DFT results

Crystal, Symmetry, Case, Functional, Isotropic ¹³C hyperfine coupling constant [MHz], ¹³C anisotropic hyperfine parameter b (A∥ = a + 2b) [MHz], Voronoi spin population of the atom [electrons]
4H-SiC, P63mc, "As on Si's site next to Cl on C's site, 4H polytype, charge -1, spin 1/2, on the hexagonal site of C and the hexagonal site of Si, about C1 symmetry, nucleus: C with 4 Si at 1.87 to 1.89 Å, 4.41 Å from the atom with the most spin", PBEsol on HSE06 geometries, 29.7, 1.00, 0.014